DFT results

We ran DFT-HSE06 on CaAlAsO [P63mc] (remark: doubtful) and found that its mean electron mass is 0.30 m_e.
We ran DFT-r2SCAN on a neutral Al-on-Ga antisite (site 2 of 3) in In2Ga3Al3N8 [Cm] (32-atom cell, from the pure elements) and found that its defect formation energy is -1.90 eV.
We ran BLYP on a (101)-oriented surface of La5In3 [I4/mcm, tetragonal] (13.8-Å-thick slab) and found that its calculated band gap is 0.00 eV.
We ran HISS on the (010) surface of Ba2ThAg2Se5 [C2/m] (4.3 Å film) and found that its ionization energy is 5.65 eV.